Computed values

| crystal | case | method | remark | electron affinity χ [eV] |
|---|---|---|---|---|
| GaBi3Se3Te3 | 2D slab | WC | doubtful | 5.01 |
| NbOBrI | 2D slab, in-plane strain: -1.5%, biaxial | rVV10 | doubtful | 4.73 |
| palladium selenite (PdSeO3) | 2D slab, in-plane strain: -1.5%, biaxial | DFT (LDA) | - | 4.38 |
| InSbTe3 | sheet | DFT (r2SCAN) | doubtful | 4.48 |
| LiAlI4 | sheet, on the lattice of LiFeI4 | AM05 | - | 3.99 |
| Re3Te2Se2Br | 2D slab, in-plane strain: +0.5%, biaxial | HSE06@PBE | - | 4.74 |
| TiHfS2Se2 | 2D slab, ε = +1.5% along the shortest lattice translation, zero transverse strain | hybrid DFT (HSE06) | - | 5.13 |
| PtS2 | sheet | hybrid DFT (HSE06) | - | 4.43 |
| Bi2Sb4Te9 | 2D slab, in-plane strain: -2%, biaxial | HSE06@PBE | - | 3.89 |
| germanium selenide (GeSe) | 2D slab | PBE+SOC | - | 3.33 |
| Mo2SSe3 | 2D slab, uniaxial strain εyy = +1%, y in-plane and ⊥ shortest lattice vector | DFT (PBEsol) | doubtful | 3.80 |
| ZnSn5O6 | sheet | DFT (PBEsol) | doubtful | 2.52 |
| MoSSe | 2D slab | DFT (PBE) | doubtful | 4.49 |
| HfPt2SSe5 | sheet, +2% uniaxial strain along a shortest lattice vector | HSE06@PBE | doubtful | 4.60 |
| ZnMgCl4 | 2D slab | DFT (r2SCAN) | - | 3.13 |
| BiSbTe3 | 2D slab | DFT (PBEsol) | - | 4.39 |
| HfSSe | 2D slab, in-plane strain: +2%, biaxial | HSE06@PBE | - | 4.57 |
| CrPCl | 2D slab, uniaxial strain εyy = +3%, y in-plane and ⊥ shortest lattice vector | DFT (PBEsol) | doubtful | 5.38 |
| In6TeSe3S2 | 2D slab | HSE06@PBE | doubtful | 4.15 |
| Pb2SSe | sheet | DFT (PBEsol) | doubtful: the k-points may have missed a band edge, or a crossing of bands | 3.59 |
| Sb2SSeTe | 2D slab | DFT (LDA) | doubtful | 4.25 |
| thallium gallium disulfide (TlGaS2) | 2D slab | DFT (r2SCAN) | doubtful | 5.36 |
| ZnSnPCl | 2D slab | HSE03 | doubtful | 4.25 |
| NiO2 | sheet, +3% biaxial strain in its plane | hybrid DFT (HSE06) | - | 6.84 |
| Si3H | 2D slab, in-plane strain: -1%, biaxial | BLYP | - | 3.32 |
| tungsten disulfide (WS2) | 2D slab, εyy = +2%, other strain components zero, y in-plane and ⊥ shortest lattice vector | DFT (PBEsol) | - | 3.94 |
| Bi2Se2Te | sheet, -1.6% biaxial strain in its plane | HSE06@PBE | - | 4.21 |
| GaInS2 | 2D slab, uniaxial strain εyy = -1.5%, y in-plane and ⊥ shortest lattice vector | DFT (PBE) | doubtful | 4.05 |
| H2MnO2 | 2D slab, in-plane strain: +1%, biaxial | DFT (r2SCAN) | - | 1.26 |
| BiSbSTe2 | 2D slab | revPBE+D3(BJ) | doubtful | 3.77 |
| SnGeBi4Te8 | 2D slab | PW91 | - | 4.29 |
| Mo2S3Se | 2D slab | DFT (LDA) | doubtful | 4.62 |